Computed values

When a neutral S-site vacancy (site 1 of 7) in ordered Hf0.25Zr0.75S1.75Se0.25 in P3m1 (36-atom cell) is calculated with r²SCAN+D3(BJ) (remark: doubtful: the moment doesn't fit the electron count, so bands are partly filled on this k-mesh), the total spin moment m_s of the cell is 1.855 Bohr magnetons and the maximum spin magnetic moment on a single atom is 0.381 Bohr magnetons. We ran HSE12s on the (100) face of HfTaC2 in P4/nmm (8.0 Å film) (remark: doubtful: it includes the strain energy of another functional's geometry) and found that its E_surf is 3.76 J m-2. We ran PBEsol on the (11-20) surface of Ti6GaC in R-3 (3.9 Å film) and found that its E_surf is 2.13 J m-2. When the (110) face of FeCo3Ga2 in P4/mmm (4.0 Å film) is calculated with PBEsol+SOC, the N(E) within ~0.2 eV of E_F is 1.269 states/eV per atom, the maximum spin magnetic moment on a single atom is 2.681 Bohr magnetons and the largest absolute orbital contribution to an atom's magnetic moment is 0.115 Bohr magnetons. When the (110) surface of AuNiSb in F-43m (6.4 Å film) is calculated with HISS+SOC (remark: doubtful), the N(E) within ~0.2 eV of E_F is 0.407 states/eV per atom. When the (110) surface of Fe3PtNi2 in P4/mmm (5.5 Å film) is calculated with LDA (remark: doubtful), the spin polarization near E_F is -60.06 %. When a slab model of the (100) surface of ZrCoBC (about 10 Å thick (on the ordered crystal's own axes), with Fe for the outermost Co) is calculated with PBEsol, the mean NN distance is 1.819 Å, the geometric thickness (center to center of the outermost atoms) is 8.644 Å and the separation between a replacement atom and the closest atom in the rest of the thin film is 2.081 Å. We ran LDA on the (001) surface of Rh4Co in C2/m (11.2 Å film) and found that its N(E) within ~0.2 eV of E_F is 1.743 states/eV per atom, its spin polarization near E_F is -7.38 % and its maximum spin magnetic moment on a single atom is 1.533 Bohr magnetons. When CrPO4F in C2/c is calculated with r²SCAN, the lattice parameter along the a axis is 6.621 Å, the b-axis lattice constant is 7.759 Å and the lattice parameter c is 7.124 Å. When the (010) face of Rb2ZrCl4Br2 in C2/m (3.6 Å film) is calculated with LDA, the ionisation energy is 6.93 eV. We ran PBEsol on Rb substituting for Ba in Ba2MnO4 in I4/mmm (1 in 10) (remark: not the ground state) and found that its N(E) within ~0.4 eV of E_F is 0.325 states/eV per atom, its spin polarization near E_F is 90.52 %, its total spin moment m_s of the cell is 14 Bohr magnetons and its maximum spin magnetic moment on a single atom is 2.317 Bohr magnetons. We ran HSE06 on ordered FeSi1.5Ge2.5As1.5P2.5 in P1 and found that its calculated band gap E_g is 1.71 eV. We ran rVV10 on a neutral Pt-site vacancy (site 3 of 4) in ordered PtSSe0.75Te0.25 in Pm (24-atom cell, from the pure elements) and found that its defect formation enthalpy ΔH_f is 2.30 eV. We ran MS0 on the (10-10) face of Y3MnAl3Ge2 in P-62m (17.9 Å film) (remark: not the ground state; doubtful: it includes the strain energy of another functional's geometry) and found that its E_surf is 1.23 J m-2. When a N dopant on an O site (site 1 of 2) in AcCd2BiO6 in R3 (1 in 18) is calculated with r²SCAN, the calculated maximum gap around the Fermi energy is 1.565 eV and the calculated gap between the highest occupied and lowest unoccupied levels is 0.924 eV. When the (100) surface of Mg2Pd5Al in Pbam (5.4 Å film) is calculated with PBEsol, the E_surf is 1.74 J m-2.